Simulation summary

Q: What does HISS give for an O vacancy with added H and F near the interface of amorphous Al2O3 on amorphous InGaZnO4 (depth in a-InGaZnO4 = 2.4 Å, relative to interface 1) (remark: one site in one model; not checked against measurements)?
A: The binding energy (positive if bound) relative to a free H atom and a free F atom (charge 0 before and after) is 7.76 eV and the binding energy (positive if bound) relative to a free H atom and a free F atom (Fermi level at the CBM of amorphous InGaZnO4) is 8.29 eV.